Relaxed structures from a DFT study of Ga on Si's site near the interface of amorphous SiO2 on amorphous InGaZnO4

They can include metastable forms and reference structures, such as a clean host or a free molecule. Learned potentials proposed many of the starting structures, and made any amorphous part.

A periodic cell (Ga21In20O150Si34Zn20, net moment 1 μB), relaxed in r2SCAN:
245
Lattice="11 0 0 0 11 0 0 0 26.3236" pbc="T T T"
O 6.888 4.537 0.004
Si 9.353 10.085 0.092
O 4.759 10.282 0.101
O 7.657 9.963 0.157
O 6.739 1.881 0.424
O 9.787 0.552 0.465
O 1.569 7.46 0.526
Zn 8.852 2.143 0.63
O 4.657 3.738 0.595
Zn 0.466 5.773 0.602
Ga 6.308 0.14 0.74
O 2.166 2.492 0.746
O 2.098 10.413 0.819
In 5.427 5.791 0.948
O 9.562 6.011 1.011
O 10.031 9.026 1.149
O 6.668 7.465 1.163
In 8.666 7.577 1.904
Ga 0.945 8.724 1.897
Zn 3.009 3.875 1.989
In 1.897 0.994 2.211
O 9.057 3.226 2.206
O 1.074 4.722 2.209
O 6.086 10.775 2.505
O 4.315 5.402 2.684
Zn 4.639 9.376 2.699
O 2.731 8.456 2.83
Ga 10.704 3.603 2.884
O 10.969 7.478 3.076
O 0.751 10.247 3.144
O 6.021 2.833 3.174
O 3.526 10.931 3.322
O 0.465 2.01 3.359
O 3.161 2.54 3.458
Zn 7.874 2.461 3.489
Zn 3.685 6.994 3.747
O 8.181 8.55 3.676
Ga 5.566 4.502 3.788
O 7.029 5.619 3.902
Zn 0.8 5.909 3.916
Zn 7.415 10.284 3.897
In 5.045 1.202 4.016
Ga 2.264 9.839 4.153
O 8.572 0.816 4.259
O 5.162 8.216 4.251
O 10.376 4.514 4.519
In 10.655 0.608 4.697
In 9.972 8.175 4.789
O 2.433 6.134 4.924
Zn 6.847 7.399 4.868
Ga 2.58 2.222 5.185
O 6.161 10.89 5.301
O 1.781 0.571 5.412
O 4.782 4.588 5.447
In 8.412 4.925 5.358
O 7.288 3.14 5.599
O 2.724 9.005 5.693
O 8.599 6.947 5.846
O 10.668 9.81 5.755
O 4.287 1.9 5.94
Zn 5.023 9.305 5.98
O 0.201 6.965 6.07
O 10.089 1.862 6.342
O 1.876 3.563 6.291
Ga 3.176 4.996 6.288
In 7.91 1.232 6.388
Zn 10.873 3.65 6.37
Ga 1.903 7.528 6.478
Ga 5.639 3.499 6.733
O 6.226 7.95 6.942
O 9.411 4.747 7.279
In 2.055 10.484 7.251
O 3.054 6.422 7.424
O 8.262 10.462 7.381
Ga 10.006 6.596 7.489
Zn 10.116 9.767 7.63
O 4.271 10.164 7.601
Ga 4.547 0.978 7.69
O 6.162 1.85 7.684
O 6.562 4.89 7.699
O 3.998 3.913 7.871
Ga 7.542 8.844 7.864
O 1.523 8.611 8.09
O 2.785 1.27 8.257
O 9.221 8.094 8.286
O 0.365 0.004 8.429
Zn 10.355 1.636 8.354
Ga 2.382 3.056 8.42
Zn 5.63 6.649 8.351
O 8.488 2.208 8.565
Ga 7.964 4.035 8.6
O 0.541 3.238 8.734
O 0.363 6.092 8.719
In 2.236 6.992 9.366
O 4.313 7.687 9.479
Ga 6.835 1.507 9.552
O 6.868 9.216 9.559
Ga 10.774 4.652 9.699
O 5.078 0.726 9.761
Zn 4.831 4.167 9.76
In 4.776 9.631 9.801
O 8.928 4.949 9.913
O 6.606 3.341 10.018
Zn 0.891 9.705 9.953
O 3.136 3.076 10.209
O 6.276 6.221 10.343
O 3.476 5.588 10.471
O 2.82 10.128 10.713
O 10.223 10.427 10.708
In 3.071 1.144 10.835
In 8.386 9.541 10.907
O 1.292 8.073 10.971
O 7.696 0.824 11.088
Ga 7.912 5.97 11.132
O 0.581 5.073 11.287
Ga 4.742 6.77 11.279
O 9.881 2.713 11.423
Zn 2.447 4.329 11.516
O 8.945 7.41 11.616
Ga 10.486 0.982 11.692
In 7.868 2.897 11.843
O 1.233 1.516 11.855
O 4.74 8.562 12.03
In 0.116 6.977 12.305
O 5.757 2.642 12.509
O 7.584 4.847 12.558
Zn 10.944 3.883 12.741
In 2.646 9.009 12.706
O 7.486 9.463 12.788
O 3.615 1.105 12.923
O 4.54 5.756 12.915
O 9.861 0.121 13.271
Zn 7.847 0.327 13.339
O 2.167 4.012 13.373
O 1.994 7.102 13.356
Si 5.06 1.51 13.493
O 10.262 5.547 13.638
Zn 8.491 7.952 13.587
O 10.363 8.506 13.614
Ga 5.718 9.187 13.558
O 5.901 0.164 13.71
In 5.912 4.483 13.807
O 1.323 10.33 13.752
In 1.811 1.811 13.902
O 8.179 2.173 13.935
Ga 2.922 5.652 13.947
Si 10.768 10.001 14.07
O 10.838 2.597 14.198
O 6.65 7.783 14.477
O 4.044 9.224 14.532
O 5.035 2.668 14.653
Si 9.4 2.561 14.954
Si 9.788 5.474 15.179
O 8.7 6.688 15.43
O 9.082 4.059 15.49
O 6.438 5.284 15.547
O 3.522 5.695 15.625
O 10.296 10.129 15.624
Si 7.046 6.735 15.677
O 2.43 1.862 15.806
O 0.076 5.627 16.135
Si 4.033 9.606 16.129
O 9.527 1.579 16.228
O 5.325 10.559 16.324
Si 9.424 0.022 16.645
O 2.714 10.385 16.638
O 7.845 10.664 16.579
Si 2.519 0.945 17.105
O 4.417 3.679 17.09
Si 3.62 5.081 17.087
O 6.692 7.329 17.132
O 4.259 8.345 17.098
Si 6.465 0.132 17.295
O 6.284 1.74 17.397
Si 0.6 5.45 17.645
O 2.109 4.874 17.694
Si 5.282 7.419 17.939
O 1.203 1.087 18.032
Si 4.954 2.475 17.993
O 3.775 1.364 18.065
O 4.494 6.024 18.103
O 9.958 10.757 18.14
O 0.569 6.944 18.283
O 10.593 4.497 18.496
O 6.378 10.534 18.797
Si 10.959 0.72 18.974
O 10.075 2.029 19.334
O 5.724 8.049 19.377
O 5.353 3.041 19.463
O 2.582 8.051 19.636
Si 1.122 7.349 19.73
Si 10.354 3.545 19.782
Si 5.822 9.573 19.957
O 0.469 0.003 20.322
O 3.142 4.066 20.44
O 4.296 9.91 20.406
O 0.124 8.39 20.464
O 1.274 6.015 20.622
O 0.679 3.485 20.7
Si 4.712 3.838 20.697
O 9.127 4.092 20.715
O 5.34 5.319 20.918
Si 3.3 8.751 20.917
Si 1.776 4.57 21.112
Si 0.604 9.717 21.277
O 6.696 9.745 21.299
O 4.036 7.584 21.782
O 2.133 9.474 21.772
O 4.925 2.99 22.058
Si 5.045 6.366 22.114
Si 8.819 3.947 22.295
O 7.518 3.029 22.546
O 6.49 6.966 22.474
O 10.735 9.929 22.6
O 1.947 4.685 22.709
Si 6.698 10.347 22.82
O 6.033 0.82 22.887
O 8.917 8.045 22.865
Si 6.088 2.417 23.016
O 10.15 3.392 23.027
O 8.553 5.4 23.035
Si 7.881 6.878 23.248
O 8.267 10.596 23.169
O 4.41 5.518 23.372
Si 9.424 9.505 23.399
Si 2.946 5.029 23.916
O 6.012 9.358 23.875
O 5.774 2.867 24.544
Si 10.576 3.412 24.595
O 2.384 6.322 24.733
O 0.748 2.325 24.835
O 2.982 3.67 24.814
O 7.62 6.924 24.859
O 9.773 9.471 24.971
O 3.004 0.9 25.148
O 2.854 9.062 25.093
O 10.917 4.904 25.187
O 9.143 3.147 25.352
Si 2.256 2.344 25.45
In 8.721 5.246 25.654
Si 2.771 7.549 25.72
In 6.196 8.435 25.658
Si 3.164 10.451 25.918
Si 5.956 3.196 26.114
O 4.324 7.258 26.203

A periodic cell (Ga21In20O150Si34Zn20, charge +1), relaxed in r2SCAN:
245
Lattice="11 0 0 0 11 0 0 0 26.3236" pbc="T T T"
O 6.883 4.54 0.011
Si 9.334 10.09 0.115
O 4.74 10.28 0.124
O 7.64 9.964 0.183
O 6.727 1.887 0.428
O 9.771 0.554 0.499
O 1.56 7.465 0.521
Zn 8.841 2.151 0.622
O 4.648 3.745 0.596
Zn 0.455 5.782 0.584
Ga 6.295 0.148 0.739
O 2.162 2.493 0.744
O 2.078 10.403 0.824
In 5.412 5.798 0.926
O 9.548 6.02 1.005
O 6.629 7.487 1.179
O 10.017 9.033 1.175
In 8.63 7.58 1.885
Ga 0.94 8.737 1.875
Zn 3.022 3.871 1.971
In 1.904 0.998 2.205
O 9.068 3.23 2.206
O 1.082 4.728 2.197
O 6.087 10.791 2.513
O 4.324 5.411 2.686
Zn 4.649 9.377 2.676
O 2.752 8.457 2.822
Ga 10.714 3.61 2.873
O 0.003 7.486 3.08
O 6.034 2.844 3.182
O 0.757 10.249 3.153
O 3.532 10.934 3.326
O 0.486 2.026 3.366
O 3.177 2.545 3.456
Zn 7.885 2.476 3.485
Zn 3.703 6.997 3.74
O 8.182 8.549 3.678
Ga 5.576 4.515 3.783
O 7.038 5.633 3.92
Zn 0.837 5.91 3.872
Zn 7.434 10.292 3.873
In 5.053 1.209 4.009
Ga 2.28 9.823 4.134
O 8.586 0.827 4.262
O 5.168 8.234 4.267
O 10.393 4.526 4.516
In 10.672 0.607 4.672
In 9.986 8.173 4.769
O 2.441 6.148 4.933
Zn 6.858 7.408 4.875
Ga 2.587 2.225 5.177
O 6.201 10.906 5.301
O 1.777 0.58 5.421
O 4.792 4.588 5.447
In 8.426 4.935 5.364
O 7.314 3.146 5.602
O 2.691 9.015 5.701
O 10.608 9.831 5.757
O 4.291 1.892 5.939
O 8.62 6.957 5.859
Zn 5.063 9.318 5.974
O 0.206 7.005 6.095
O 10.12 1.857 6.345
O 1.893 3.565 6.298
Zn 10.894 3.664 6.336
Ga 3.192 4.995 6.29
In 7.913 1.223 6.37
Ga 1.918 7.516 6.455
Ga 5.662 3.51 6.731
O 6.248 7.953 6.949
In 2.074 10.496 7.239
O 9.447 4.757 7.285
O 3.054 6.428 7.425
Ga 10.009 6.616 7.492
O 8.225 10.508 7.488
Zn 10.083 9.803 7.613
O 4.287 10.157 7.581
Ga 4.561 0.973 7.68
O 6.175 1.85 7.666
O 6.594 4.906 7.682
O 4.022 3.925 7.881
Ga 7.547 8.843 7.892
O 1.553 8.65 8.146
O 2.798 1.264 8.266
Zn 10.377 1.665 8.336
O 9.242 8.121 8.299
O 0.357 0.009 8.45
Ga 2.416 3.056 8.432
Zn 5.662 6.636 8.36
O 8.525 2.222 8.531
Ga 7.987 4.043 8.595
O 0.376 6.118 8.73
O 0.575 3.238 8.757
In 2.266 6.974 9.363
Ga 6.868 1.485 9.497
O 4.336 7.66 9.482
O 6.873 9.126 9.602
O 5.107 0.697 9.735
Ga 10.783 4.665 9.675
Zn 4.881 4.159 9.783
In 4.789 9.608 9.791
O 8.945 4.948 9.921
Zn 0.902 9.659 9.888
O 6.661 3.319 9.97
O 3.185 3.066 10.219
O 6.26 6.141 10.365
O 3.464 5.587 10.486
O 2.817 10.115 10.699
O 10.298 10.37 10.743
In 3.129 1.132 10.857
In 8.407 9.534 10.909
O 7.767 0.751 10.988
O 1.276 8.074 10.96
Ga 7.901 5.912 11.17
O 0.574 5.049 11.29
Ga 4.75 6.74 11.31
O 9.878 2.661 11.433
Zn 2.458 4.308 11.513
O 8.923 7.377 11.643
Ga 10.548 0.952 11.718
In 7.851 2.829 11.837
O 1.274 1.537 11.868
O 4.75 8.549 12.029
In 0.107 6.967 12.307
O 5.798 2.506 12.374
O 7.575 4.772 12.58
Zn 10.944 3.858 12.716
In 2.665 9.036 12.711
O 7.53 9.471 12.816
O 3.64 1.042 12.934
O 4.555 5.692 12.921
O 9.857 0.085 13.267
O 2.021 7.095 13.291
O 2.159 4.019 13.372
Zn 7.872 0.278 13.479
Si 5.096 1.521 13.489
O 10.281 5.52 13.63
Zn 8.486 7.92 13.603
O 10.363 8.479 13.628
Ga 5.709 9.193 13.56
O 5.931 0.14 13.712
O 1.315 10.316 13.743
In 5.872 4.314 13.816
In 1.884 1.844 13.918
Ga 2.945 5.653 13.946
O 8.185 2.126 13.963
O 10.838 2.58 14.149
Si 10.772 9.973 14.086
O 6.621 7.76 14.426
O 4.038 9.232 14.527
O 4.969 2.601 14.673
Si 9.424 2.547 14.956
Si 9.777 5.465 15.166
O 8.658 6.664 15.366
O 9.084 4.043 15.472
O 6.399 5.255 15.501
O 3.474 5.748 15.641
Si 6.997 6.705 15.632
O 10.284 10.111 15.63
O 2.229 1.927 15.884
O 0.036 5.66 16.143
Si 4.029 9.641 16.123
O 9.603 1.578 16.227
O 5.332 10.575 16.309
O 7.846 10.723 16.539
O 2.707 10.438 16.585
Si 9.434 0.027 16.656
Si 2.477 0.965 17.134
O 4.384 3.726 17.104
Si 3.581 5.118 17.102
O 6.653 7.322 17.076
O 4.239 8.388 17.102
Si 6.463 0.171 17.28
O 6.276 1.777 17.38
O 2.07 4.908 17.701
Si 0.56 5.48 17.658
Si 5.266 7.447 17.924
O 3.771 1.39 18.027
Si 4.943 2.51 17.974
O 1.217 1.028 18.138
O 4.458 6.067 18.106
O 9.939 10.755 18.155
O 0.529 6.971 18.298
O 10.553 4.516 18.491
O 6.397 10.562 18.777
Si 10.918 0.718 19.023
O 10.042 2.046 19.32
O 5.753 8.074 19.345
O 5.344 3.048 19.454
O 2.565 8.073 19.625
Si 1.11 7.363 19.74
Si 10.326 3.561 19.778
Si 5.834 9.596 19.936
O 0.361 0.018 20.399
O 3.128 4.052 20.435
O 4.301 9.924 20.363
O 0.121 8.394 20.5
O 1.281 6.019 20.611
O 0.659 3.494 20.682
Si 4.701 3.841 20.691
O 9.11 4.113 20.721
O 5.315 5.33 20.904
Si 3.3 8.778 20.894
Si 1.764 4.568 21.102
Si 0.594 9.72 21.317
O 6.694 9.763 21.286
O 4.037 7.61 21.759
O 2.146 9.519 21.752
O 4.922 2.999 22.054
Si 5.027 6.379 22.1
Si 8.81 3.957 22.302
O 6.477 6.965 22.47
O 7.513 3.037 22.552
O 1.927 4.678 22.702
O 10.771 9.884 22.675
Si 6.708 10.359 22.809
O 6.038 0.828 22.887
O 8.902 8.043 22.884
Si 6.082 2.425 23.013
O 10.145 3.4 23.024
O 8.54 5.401 23.064
O 8.281 10.599 23.154
Si 7.859 6.881 23.257
O 4.384 5.535 23.358
Si 9.419 9.497 23.422
Si 2.927 5.03 23.904
O 6.022 9.373 23.871
O 5.763 2.874 24.543
Si 10.569 3.412 24.592
O 2.361 6.321 24.728
O 0.738 2.324 24.839
O 2.971 3.674 24.811
O 7.588 6.926 24.87
O 9.738 9.464 25
O 2.842 9.066 25.089
O 2.994 0.899 25.157
O 10.907 4.903 25.189
O 9.133 3.147 25.346
Si 2.247 2.348 25.445
In 8.712 5.248 25.638
Si 2.757 7.55 25.706
In 6.179 8.445 25.65
Si 3.148 10.449 25.919
Si 5.948 3.202 26.11
O 4.311 7.259 26.187

A periodic cell (Ga21In20O150Si34Zn20, charge -1), relaxed in r2SCAN:
245
Lattice="11 0 0 0 11 0 0 0 26.3236" pbc="T T T"
O 6.865 4.54 0.013
O 4.763 10.299 0.037
O 7.636 9.954 0.149
Si 9.331 10.062 0.094
O 9.77 0.539 0.417
O 6.731 1.886 0.438
O 1.529 7.486 0.503
Zn 8.852 2.136 0.628
O 4.632 3.741 0.611
Zn 0.431 5.785 0.584
Ga 6.298 0.141 0.722
O 2.157 2.514 0.722
O 2.114 10.446 0.796
In 5.381 5.801 0.919
O 9.52 6.034 0.969
O 6.604 7.484 1.167
O 9.989 9.034 1.19
In 8.606 7.569 1.893
Ga 0.916 8.705 1.903
Zn 2.984 3.886 1.981
In 1.903 1.007 2.185
O 9.038 3.232 2.195
O 1.052 4.736 2.192
O 6.074 10.761 2.481
O 4.3 5.41 2.676
Zn 4.638 9.361 2.695
O 2.724 8.452 2.811
Ga 10.688 3.608 2.865
O 10.965 7.46 3.075
O 0.745 10.239 3.121
O 6.004 2.836 3.153
O 0.438 2.002 3.302
O 3.527 10.926 3.299
O 3.134 2.535 3.435
Zn 7.861 2.48 3.493
Zn 3.67 6.994 3.743
O 8.163 8.543 3.671
Ga 5.559 4.508 3.767
O 7.023 5.624 3.895
Zn 0.794 5.899 3.926
Zn 7.409 10.282 3.876
In 5.043 1.197 3.996
Ga 2.262 9.843 4.132
O 8.565 0.814 4.235
O 5.15 8.208 4.25
O 10.365 4.512 4.504
In 10.653 0.603 4.654
In 9.966 8.177 4.772
O 2.432 6.126 4.922
Zn 6.838 7.396 4.877
Ga 2.574 2.214 5.171
O 6.156 10.877 5.272
O 1.771 0.558 5.371
O 4.776 4.578 5.429
In 8.4 4.931 5.366
O 7.301 3.133 5.553
O 2.695 9.002 5.673
O 10.629 9.822 5.745
O 8.604 6.951 5.834
O 4.28 1.893 5.9
Zn 5.025 9.303 5.967
O 0.207 6.978 6.055
O 10.124 1.847 6.309
O 1.875 3.565 6.26
Zn 10.878 3.643 6.348
Ga 3.177 4.984 6.284
In 7.942 1.236 6.368
Ga 1.91 7.523 6.481
Ga 5.643 3.499 6.713
O 6.226 7.938 6.93
In 2.016 10.478 7.229
O 9.443 4.76 7.263
O 3.061 6.411 7.42
O 8.22 10.468 7.405
Ga 10.02 6.606 7.472
O 6.148 1.827 7.607
O 6.604 4.909 7.614
Zn 10.081 9.783 7.621
O 4.254 10.145 7.57
Ga 4.518 0.964 7.657
O 4.01 3.901 7.868
Ga 7.534 8.826 7.872
O 1.551 8.606 8.096
O 2.748 1.269 8.152
O 9.226 8.095 8.263
Zn 10.363 1.641 8.351
O 8.497 2.221 8.447
Ga 2.393 3.034 8.426
Zn 5.66 6.62 8.352
O 0.334 10.984 8.445
Ga 7.971 4.038 8.573
O 0.552 3.24 8.717
O 0.389 6.111 8.701
Ga 6.811 1.499 9.426
In 2.272 6.982 9.372
O 4.344 7.66 9.48
O 6.853 9.136 9.571
O 5.033 0.732 9.678
Ga 10.79 4.671 9.651
Zn 4.836 4.121 9.801
In 4.765 9.629 9.762
O 6.634 3.338 9.902
O 8.951 4.921 9.896
Zn 0.906 9.692 9.969
O 3.13 3.043 10.204
O 6.301 6.16 10.351
O 3.498 5.569 10.509
O 2.835 10.144 10.72
O 10.281 10.378 10.82
O 7.686 0.732 10.853
In 8.353 9.652 10.899
In 3.149 1.15 10.972
O 1.314 8.041 10.97
Ga 7.933 5.887 11.157
O 0.562 5.024 11.28
Ga 4.788 6.756 11.288
O 9.822 2.581 11.412
Zn 2.417 4.306 11.51
O 8.953 7.34 11.628
Ga 10.564 0.925 11.812
In 7.797 2.701 11.802
O 1.277 1.558 11.939
O 4.759 8.569 12.014
O 5.744 2.507 12.267
In 0.141 6.954 12.331
Zn 10.754 3.856 12.637
O 7.619 4.708 12.56
In 2.679 8.982 12.7
O 7.535 9.481 12.813
O 3.645 1.133 13.036
O 4.666 5.778 12.952
O 2.052 7.067 13.328
O 9.903 0.069 13.386
O 2.325 4.04 13.378
Si 5.146 1.589 13.495
Zn 8.491 7.901 13.511
Ga 5.721 9.241 13.526
O 10.262 5.512 13.634
O 5.937 0.177 13.696
Zn 7.908 0.207 13.699
In 5.928 4.318 13.73
O 10.36 8.434 13.68
O 1.356 10.217 13.732
O 8.204 2.103 13.947
In 1.9 2.004 13.973
Ga 3.022 5.668 13.952
O 10.844 2.653 14.14
Si 10.829 9.917 14.129
O 6.609 7.765 14.394
O 4.093 9.218 14.56
O 5.172 2.659 14.695
Si 9.435 2.544 14.935
Si 9.781 5.424 15.179
O 8.58 6.561 15.327
O 9.017 4.023 15.458
O 6.106 5.454 15.681
O 3.512 5.696 15.668
Si 7.009 6.841 15.655
O 10.414 10.069 15.7
O 2.186 1.905 15.926
Si 4.097 9.664 16.141
O 9.656 1.563 16.194
O 10.993 5.649 16.171
O 5.414 10.594 16.311
O 7.934 10.695 16.472
Si 4.642 5.198 16.641
O 2.787 10.45 16.626
Si 9.527 0.02 16.652
O 4.711 3.683 17.046
O 6.838 7.58 17.067
Si 2.512 0.984 17.166
O 4.355 8.435 17.162
Si 6.575 0.133 17.271
O 6.418 1.724 17.479
Si 0.539 5.394 17.712
O 3.844 1.418 18.008
Si 5.06 2.468 18.004
O 1.853 4.623 17.959
O 4.908 6.067 17.976
Si 5.46 7.574 17.955
O 1.308 0.953 18.244
O 9.956 10.812 18.181
O 0.563 6.968 18.265
O 10.22 4.713 18.511
O 6.538 10.486 18.754
Si 10.94 0.776 19.053
O 10.086 2.13 19.262
O 5.868 8.08 19.431
O 5.373 3.027 19.495
O 2.645 8.184 19.535
Si 1.214 7.398 19.644
Si 10.208 3.673 19.726
Si 5.934 9.624 19.966
O 0.212 8.431 20.42
O 4.401 9.978 20.353
O 0.255 0.085 20.477
O 3.069 3.857 20.498
O 1.515 6.15 20.625
O 0.513 3.707 20.666
Si 4.65 3.798 20.703
O 8.962 4.05 20.738
Si 3.339 8.855 20.836
O 5.162 5.335 20.861
Si 1.76 4.617 21.029
Si 0.61 9.739 21.285
O 6.794 9.821 21.303
O 4.052 7.688 21.732
O 2.188 9.625 21.674
O 4.955 2.999 22.08
Si 4.973 6.401 22.057
Si 8.785 3.931 22.326
O 6.466 6.909 22.395
O 7.521 3 22.668
O 1.895 4.702 22.659
O 10.812 9.777 22.677
Si 6.764 10.363 22.843
O 8.867 8.021 22.871
O 6.053 0.809 22.956
O 10.139 3.398 23.026
Si 6.074 2.41 23.065
O 8.521 5.384 23.091
Si 7.815 6.863 23.238
O 8.336 10.595 23.203
O 4.34 5.587 23.338
Si 9.447 9.446 23.424
O 6.07 9.32 23.836
Si 2.876 5.069 23.862
O 5.708 2.856 24.581
Si 10.567 3.419 24.589
O 2.319 6.362 24.696
O 0.738 2.332 24.826
O 2.945 3.724 24.795
O 7.522 6.91 24.846
O 9.756 9.382 25.006
O 3.006 0.936 25.119
O 2.831 9.091 25.067
O 10.902 4.912 25.181
Si 2.249 2.38 25.426
O 9.139 3.15 25.358
In 8.687 5.246 25.611
In 6.151 8.444 25.647
Si 2.726 7.575 25.687
Si 3.159 10.483 25.882
Si 5.934 3.197 26.138
O 4.276 7.267 26.177

A periodic cell (Ga21In20O150Si34Zn20, charge -1), relaxed in r2SCAN:
245
Lattice="11 0 0 0 11 0 0 0 26.3236" pbc="T T T"
O 6.874 4.557 -0.001
O 4.761 10.315 0.035
Si 9.313 10.084 0.109
O 7.621 9.979 0.171
O 9.761 0.561 0.417
O 6.723 1.901 0.407
O 1.535 7.493 0.511
Zn 8.839 2.156 0.625
O 4.638 3.759 0.57
Zn 0.441 5.792 0.603
Ga 6.281 0.167 0.736
O 2.16 2.526 0.725
O 2.113 10.465 0.798
In 5.396 5.808 0.935
O 9.535 6.037 0.989
O 6.639 7.477 1.152
O 9.988 9.048 1.185
In 8.628 7.575 1.917
Ga 0.91 8.713 1.921
Zn 2.975 3.899 1.995
In 1.894 1.019 2.198
O 9.018 3.243 2.194
O 1.042 4.74 2.201
O 6.059 10.781 2.491
O 4.289 5.408 2.671
Zn 4.626 9.378 2.723
O 2.705 8.463 2.822
Ga 10.669 3.617 2.872
O 5.987 2.841 3.147
O 10.937 7.471 3.079
O 0.736 10.253 3.123
O 0.415 2.006 3.299
O 3.514 10.938 3.308
O 3.117 2.545 3.443
Zn 7.847 2.488 3.503
Zn 3.653 6.998 3.745
O 8.152 8.559 3.677
Ga 5.546 4.509 3.777
O 7.008 5.628 3.896
Zn 0.763 5.908 3.95
Zn 7.393 10.293 3.894
In 5.03 1.208 4.013
Ga 2.245 9.862 4.148
O 8.551 0.824 4.246
O 5.137 8.206 4.248
O 10.341 4.518 4.506
In 10.639 0.616 4.667
In 9.945 8.188 4.791
O 2.417 6.129 4.918
Zn 6.823 7.402 4.886
Ga 2.566 2.227 5.187
O 6.129 10.875 5.279
O 1.763 0.569 5.378
O 4.76 4.583 5.434
In 8.375 4.936 5.384
O 7.279 3.132 5.55
O 2.698 9.008 5.676
O 10.649 9.825 5.745
O 8.582 6.958 5.834
O 4.271 1.906 5.916
Zn 5.003 9.303 5.983
O 0.192 6.974 6.051
O 10.111 1.859 6.318
O 1.858 3.579 6.262
Ga 3.161 4.996 6.291
In 7.932 1.252 6.389
Zn 10.866 3.655 6.361
Ga 1.892 7.536 6.481
Ga 5.62 3.503 6.728
O 6.213 7.946 6.936
In 2.015 10.488 7.241
O 9.431 4.764 7.263
O 3.046 6.427 7.417
O 8.23 10.459 7.367
Ga 10.014 6.603 7.485
O 6.138 1.833 7.626
O 6.596 4.91 7.613
Zn 10.088 9.779 7.623
O 4.237 10.154 7.586
Ga 4.51 0.97 7.685
O 3.992 3.917 7.876
Ga 7.528 8.835 7.87
O 1.519 8.614 8.081
O 2.739 1.286 8.169
O 9.22 8.099 8.258
Zn 10.351 1.65 8.364
Ga 2.381 3.051 8.449
Zn 5.65 6.637 8.37
O 0.328 10.997 8.445
O 8.483 2.227 8.464
Ga 7.949 4.045 8.594
O 0.537 3.249 8.73
O 0.382 6.107 8.703
In 2.255 7.001 9.372
Ga 6.796 1.51 9.462
O 4.322 7.676 9.482
O 6.852 9.171 9.564
O 5.021 0.737 9.696
Ga 10.771 4.678 9.67
Zn 4.821 4.147 9.82
In 4.761 9.632 9.799
O 6.609 3.348 9.919
O 8.933 4.956 9.887
Zn 0.884 9.719 9.979
O 3.12 3.061 10.223
O 6.275 6.176 10.346
O 3.469 5.583 10.502
O 2.813 10.152 10.729
O 10.258 10.416 10.809
O 7.671 0.754 10.895
In 8.344 9.654 10.916
In 3.12 1.161 10.969
O 1.282 8.063 10.954
Ga 7.905 5.897 11.176
O 0.546 5.041 11.292
Ga 4.763 6.753 11.309
O 9.79 2.623 11.424
Zn 2.409 4.329 11.536
O 8.924 7.362 11.638
Ga 10.532 0.965 11.802
In 7.761 2.742 11.841
O 1.25 1.589 11.931
O 4.754 8.575 12.014
O 5.719 2.51 12.334
In 0.112 6.982 12.313
O 7.569 4.722 12.55
Zn 10.748 3.875 12.659
In 2.659 9.017 12.712
O 7.524 9.5 12.818
O 4.619 5.765 12.948
O 3.605 1.086 13.028
O 2.023 7.098 13.317
O 9.867 0.109 13.372
O 2.281 4.062 13.406
Si 5.09 1.567 13.529
Ga 5.724 9.222 13.542
O 10.24 5.546 13.635
Zn 8.475 7.928 13.553
O 5.91 0.166 13.715
Zn 7.87 0.258 13.662
O 10.35 8.473 13.657
O 1.325 10.266 13.749
In 5.871 4.295 13.832
In 1.891 2.004 13.973
O 8.179 2.151 14.004
Ga 3.006 5.704 13.956
Si 10.79 9.958 14.116
O 10.83 2.655 14.151
O 6.636 7.802 14.449
O 4.056 9.222 14.53
O 5.018 2.601 14.744
Si 9.432 2.579 14.969
Si 9.767 5.489 15.177
O 8.664 6.683 15.418
O 9.097 4.065 15.527
O 6.398 5.284 15.498
Si 7.003 6.727 15.63
O 3.464 5.811 15.677
O 10.335 10.092 15.684
O 2.094 1.956 15.961
O 0.053 5.692 16.132
Si 4.042 9.657 16.108
O 9.644 1.592 16.233
O 5.349 10.586 16.313
O 7.867 10.76 16.501
O 2.724 10.463 16.567
Si 9.465 0.043 16.651
Si 2.461 0.973 17.146
O 4.372 3.762 17.129
Si 3.583 5.158 17.118
O 6.655 7.339 17.086
O 4.242 8.425 17.123
Si 6.484 0.195 17.257
O 6.291 1.797 17.386
Si 0.567 5.519 17.642
O 2.072 4.946 17.733
Si 5.271 7.471 17.922
O 3.777 1.403 18.014
Si 4.942 2.524 17.952
O 4.455 6.101 18.138
O 1.264 0.941 18.24
O 9.913 10.782 18.177
O 0.529 7.012 18.289
O 10.549 4.569 18.49
O 6.444 10.574 18.758
Si 10.907 0.721 19.049
O 10.065 2.083 19.301
O 5.348 3.049 19.447
O 5.762 8.095 19.351
O 2.574 8.136 19.595
Si 1.133 7.402 19.717
Si 10.327 3.597 19.758
Si 5.863 9.622 19.914
O 3.125 4.033 20.445
O 4.334 9.967 20.354
O 0.254 0.045 20.471
O 0.142 8.412 20.504
O 1.339 6.061 20.587
O 0.648 3.546 20.68
Si 4.703 3.839 20.677
O 9.102 4.128 20.706
O 5.296 5.338 20.889
Si 3.316 8.829 20.864
Si 1.773 4.6 21.089
Si 0.594 9.736 21.334
O 6.725 9.79 21.267
O 4.032 7.643 21.729
O 2.165 9.582 21.718
O 4.937 3.002 22.044
Si 5.014 6.404 22.07
Si 8.81 3.969 22.287
O 6.471 6.977 22.428
O 7.525 3.035 22.537
O 1.917 4.726 22.69
O 10.817 9.827 22.729
Si 6.743 10.366 22.795
O 6.064 0.832 22.895
O 8.895 8.04 22.855
Si 6.093 2.431 23.008
O 10.144 3.424 23.016
O 8.523 5.41 23.04
O 8.322 10.606 23.127
Si 7.841 6.889 23.235
O 4.373 5.572 23.337
Si 9.428 9.475 23.425
O 6.073 9.359 23.843
Si 2.918 5.074 23.894
O 5.769 2.895 24.528
Si 10.566 3.44 24.587
O 2.356 6.365 24.715
O 0.742 2.358 24.819
O 2.967 3.715 24.79
O 7.565 6.931 24.842
O 9.7 9.411 25.007
O 3.001 0.943 25.114
O 2.833 9.098 25.075
O 10.901 4.933 25.177
O 9.135 3.167 25.344
Si 2.251 2.384 25.432
In 8.697 5.268 25.635
Si 2.742 7.588 25.709
In 6.172 8.464 25.652
Si 3.158 10.494 25.888
Si 5.943 3.219 26.102
O 4.294 7.288 26.194
